Simulation summary

With DFT (r2SCAN), we obtain for Sc7O2N5 [Immm] a ρ of 4.40 g/cm3, an energy above the lowest-energy combination of other phases of 2 meV per atom, a cohesive energy E$_{c}$ of 6.68 eV per atom and a density of states at the Fermi energy of 0.19 per eV per atom.

Calculations on Na$_{2}$MgGeTe$_{4}$ [I$\bar{4}$] with DFT (r2SCAN) yield a ρ of 3.86 g/cm3, an energy above the lowest-energy combination of other phases of 47 meV per atom and a cohesive energy E$_{c}$ of 2.82 eV per atom.

Calculations on (OF2)(PF5) [P-1] with r2SCAN+rVV10 yield a ρ of 2.48 g/cm3 and a cohesive energy E$_{c}$ of 3.29 eV per atom.

Calculations on NaBa$_{4}$Al$_{2}$B$_{8}$O$_{18}$Cl$_{3}$ [P4$_{2}$nm] with DFT (r2SCAN) yield a ρ of 3.66 g/cm3, an energy above the lowest-energy combination of other phases of -14 meV per atom and a cohesive energy E$_{c}$ of 6.28 eV per atom.

With DFT (r2SCAN), we obtain for Pt$_{3}$Ge$_{2}$ [Pnma] a ρ of 15.06 g/cm3, an energy above the lowest-energy combination of other phases of 5 meV per atom, a cohesive energy E$_{c}$ of 5.40 eV per atom and a density of states at the Fermi energy of 0.30 per eV per atom.

Experiment gives SnSe (orthorhombic, Pnma) a density of 6.18 g/cm³. Calculations on rock-salt SnSe [Fm-3m] with hybrid DFT (HSE06) yield a ρ of 6.06 g/cm3 and an energy above the lowest-energy combination of other phases of 41 meV per atom.

Calculations on Bi$_{2}$TeS$_{2}$ [R3m] with r2SCAN+rVV10 yield a ρ of 7.03 g/cm3, an energy above the lowest-energy combination of other phases of 21 meV per atom and a cohesive energy E$_{c}$ of 3.13 eV per atom.

Calculations on Ba$_{6}$ZrO$_{8}$ [Fm$\bar{3}$m] with DFT (r2SCAN) yield a ρ of 5.54 g/cm3, an energy above the lowest-energy combination of other phases of 57 meV per atom and a cohesive energy E$_{c}$ of 5.70 eV per atom.

Calculations on HfSnO$_{4}$ [Cmmm] with DFT-PBEsol yield a ρ of 8.09 g/cm3 and an energy above the lowest-energy combination of other phases of 33 meV per atom.

Calculations on Cs$_{6}$Cd$_{6}$Te$_{11}$ [P1] with r2SCAN+rVV10 yield a ρ of 5.13 g/cm3, an energy above the lowest-energy combination of other phases of 24 meV per atom and a cohesive energy E$_{c}$ of 2.61 eV per atom.

With DFT (r2SCAN), we obtain for TaWMo$_{2}$ [Fm$\bar{3}$m] a ρ of 14.31 g/cm3, an energy above the lowest-energy combination of other phases of 3 meV per atom, a cohesive energy E$_{c}$ of 6.92 eV per atom and a density of states at the Fermi energy of 0.47 per eV per atom.

Calculations on AgMg2ScS4 [P2/m] with DFT (r2SCAN) yield a ρ of 3.71 g/cm3, an energy above the lowest-energy combination of other phases of 70 meV per atom and a cohesive energy E$_{c}$ of 4.25 eV per atom.